Calculated properties

PdPtTe$_3$Se in P3m1, #156 / rVV10 (remark: without LO-TO splitting) / highest optical phonon frequency at Γ 178 cm-1
CuSrSi$_3$ in I4mm, #107 / r2SCAN meta-GGA / average DOS within approximately ±0.4 eV of the Fermi level 0.208 states/eV per atom
AlCuTi in P$\bar{6}$m2, #187 / HSE06 hybrid DFT (remark: doubtful: it includes the strain energy of another functional's geometry) / heat of formation -0.29 eV/atom
Ir$_3$NbRu$_6$Cu$_6$ in P3m1, #156 / DFT (PBEsol) / average DOS within approximately ±0.4 eV of the Fermi level 0.799 states/eV per atom / energy of mixing ΔE$_{mix}$ (reference states: Cu$_3$Ru$_3$Ir$_2$ and Cu$_3$Ru$_3$Nb$_2$, both in space group P$\bar{3}$m1) 28.25 meV atom⁻¹
Sn$_6$AuNi(110) surface in C2/m, #12, film thickness 9.9 Å / DFT (PBEsol) / average DOS within approximately ±0.2 eV of the Fermi level 0.516 states/eV per atom
Sb4Te2Se in C2/m, neutral Sb vacancy (site 4 of 4), 42-atom cell / DFT-LDA / calculated energy separation between the highest filled and lowest empty states 0.000 eV
Ni$_3$Co(100) surface in Imm2, #44, film thickness 4.9 Å / DFT-LDA (remark: doubtful: it includes the strain energy of another functional's geometry) / surface energy 3.49 J/m²
InBi4Te7 in P-3m1, neutral Te-on-Bi antisite (site 1 of 2), 36-atom cell / r²SCAN+D3(BJ) (remark: doubtful: the average over energy may be far from the value at the Fermi level itself, and can even change the other way) / average DOS within approximately ±0.4 eV of the Fermi level 0.189 states/eV per atom
Ag$_5$LiI$_6$ in P31m, #157 / DFT (PBEsol) / mass density 5.448 g/cm^3 / mean nearest-neighbour distance 2.772 Å / unit cell dimension a 7.870 Å / c-axis length 7.431 Å / average distance between Ag and its 4 nearest neighbours 2.792 Å / average distance between Li and its 4 nearest neighbours 2.746 Å
In$_2$ZnSe$_4$ in P$\bar{4}$2m, #111, neutral Zn vacancy defect (VZn), 28-atom supercell, referenced to the pure elements / HSE06 hybrid DFT (remark: doubtful: it includes the strain energy of another functional's geometry) / energy of formation 3.52 eV
AlRu$_4$Ta$_3$(110) surface in P4/mmm, #123, film thickness 8.6 Å / HSE06 hybrid DFT / vacuum work function 4.72 eV
GaCo$_4$Sc$_5$(101) surface in P4/mmm, #123, film thickness 9.2 Å / HSE06 hybrid DFT (remark: doubtful: it includes the strain energy of another functional's geometry) / surface energy 1.95 J/m²
La$_2$Mg(001) surface in Cmcm, #63, film thickness 5.7 Å / SCAN+rVV10 (remark: doubtful: it includes the strain energy of another functional's geometry) / surface energy 0.84 J/m²
Fe$_3$Si in Fm$\bar{3}$m, #225, Cd atom occupying a Fe lattice site (CdFe) (next to 8 Fe), sublattice concentration 1/24 / r2SCAN meta-GGA (remark: doubtful) / total magnetization of the cell 51.48 μB
Au$_2$Nb(10$\bar{1}$0) surface in P6/mmm, #191, film thickness 8.0 Å / WC / average DOS within approximately ±0.2 eV of the Fermi level 0.930 states/eV per atom
AlAu in P$\bar{3}$1m, #162, Sn atom occupying an Al lattice site (SnAl), sublattice concentration 1/18 / rev-vdW-DF2 / average DOS within approximately ±0.4 eV of the Fermi level 0.205 states/eV per atom
Zr2N in I41/amd / r2SCAN meta-GGA / heat of formation -1.38 eV/atom
Sr3Al2SnO9 in P-3m1, neutral Sr vacancy (site 2 of 2), 45-atom cell / r2SCAN meta-GGA / average DOS within approximately ±0.4 eV of the Fermi level 0.688 states/eV per atom
Al$_4$Pd$_5$Mg(110) surface in P4/mmm, #123, film thickness 4.3 Å / HSE06 hybrid DFT / calculated bandgap energy 0.00 eV
AlPt$_5$Si in P4/mmm, #123, Zn atom occupying an Al lattice site (ZnAl), sublattice concentration 1/4 / DFT (PBEsol) / average DOS within approximately ±0.4 eV of the Fermi level 0.509 states/eV per atom
Sn$_3$CuAg$_{11}$Sb in Pmm2, #25, neutral Sn vacancy defect (VSn) (next to 12 Ag), 32-atom supercell / r2SCAN meta-GGA / mean radial displacement of the defect's first coordination shell (positive outward) -0.058 Å / displacement d$_{max}$ of the most displaced host atom 0.104 Å
NbHf$_6$C$_4$N$_3$ in Cm, #8, neutral Hf vacancy defect (VHf) (site 5 of 6), 42-atom supercell / r²SCAN+D3(BJ)-ATM (remark: doubtful: the cells may differ in a second way, such as a distortion that only some of them made, so their differences needn't come from the stated change) / average DOS within approximately ±0.4 eV of the Fermi level 0.190 states/eV per atom
PtPdRb$_2$O$_4$(010) surface in Amm2, #38, film thickness 7.3 Å / HSE06 hybrid DFT / vacuum work function 4.04 eV
CaPdGa11 in P-1, neutral Ga vacancy (7-fold site), 26-atom cell, from the pure elements / DFT (PBEsol) / energy of formation 0.05 eV